First-principles data

According to r2SCAN+rVV10, a Sn atom (in C6H18N3Sn; bonded to 3 N, and to 2 Ru of the surface) of reacted Sn(NMe2)4 (split into C6H18N3Sn (on Ru) and C2H6N (on Ru)) on O(2×2)/Ru(0001) surface with hcp-site O at 1/4 ML coverage (coverage 0.99 per nm²) (remark: other products may be lower) has a shortest bond length Sn-N of 2.06 Å, a longest bond length Sn-N of 2.24 Å, a shortest bond length Sn-Ru (to the surface) of 2.70 Å, a longest bond length Sn-Ru (to the surface) of 2.89 Å and a height above the adsorbate-free surface's top heavy atom of 1.3 Å. At the r2SCAN+rVV10 level, a Sn atom (in C8H25N4Sn; bonded to 4 N, and to O of the surface) of reacted Sn(NMe2)4 (turned into C8H25N4Sn (with H from the slab, on O)) on a-SiO₂ functionalized with OH at 4.1 groups/nm² (coverage 0.69 per nm²) (remark: one small patch, and a learned potential made the glass; the surface is metastable, as it has a lower form; other products may be lower) shows a shortest bond length Sn-N of 2.05 Å, a longest bond length Sn-N of 2.39 Å, a bond length Sn-O (to the surface) of 2.05 Å and a height above the adsorbate-free surface's top heavy atom of 1.3 Å. According to r2SCAN+rVV10, a Sn atom (in C6H18N3Sn; bonded to 3 N, and to Ge of the surface) of reacted Sn(NMe2)4 (split into C6H18N3Sn (on Ge) and C2H6N (on Si)) on Si₀.₅Ge₀.₅(100)(2×1) surface with one hydrogen atom bonded to each end of every dimer (coverage 0.82 per nm²) (remark: one random arrangement of the alloy; other products may be lower) has a shortest bond length Sn-N of 2.03 Å, a longest bond length Sn-N of 2.07 Å, a bond length Sn-Ge (to the surface) of 2.65 Å and a height above the adsorbate-free surface's top heavy atom of 2.7 Å. According to r2SCAN+rVV10, a Sn atom (in C6H18N3Sn; bonded to 3 N, and to Ti of the surface) of reacted Sn(NMe2)4 (split into C6H18N3Sn (on Ti) and C2H6N (on Ti)) on clean TiN(100) surface (coverage 0.86 per nm²) (remark: other products may be lower) has a shortest bond length Sn-N of 2.07 Å, a longest bond length Sn-N of 2.27 Å, a bond length Sn-Ti (to the surface) of 2.82 Å and a height above the adsorbate-free surface's top heavy atom of 2.5 Å. According to r2SCAN+rVV10, a Sn atom (in C6H18N3Sn; bonded to 3 N, and to N of the surface) of the adsorbed product of the step N-H* + Sn(NMe2)4 → N-Sn(NMe2)3* + HNMe2 on β-Si₃N₄(0001) (6.0 NH₂/nm², 6.0 NH/nm²) (coverage 0.67 per nm²) (remark: the product may have lower forms) has a shortest bond length Sn-N of 2.04 Å, a longest bond length Sn-N of 2.07 Å, a bond length Sn-N (to the surface) of 2.01 Å and a height above the adsorbate-free surface's top heavy atom of 1.9 Å. At the r2SCAN+rVV10 level, a Sn atom (bonded to 4 N, and to O and Ir of the surface) of intact adsorbed Sn(NMe2)4 on Ir(111) with a quarter monolayer of O adsorbed at fcc hollows in a (2×2) pattern (coverage 0.98 per nm²) (remark: partly dissociated, with a bond stretched by over 18%) shows a shortest bond length Sn-N of 2.06 Å, a longest bond length Sn-N of 2.47 Å, a bond length Sn-O (to the surface) of 2.40 Å, a bond length Sn-Ir (to the surface) of 2.67 Å and a height above the adsorbate-free surface's top heavy atom of 1.5 Å.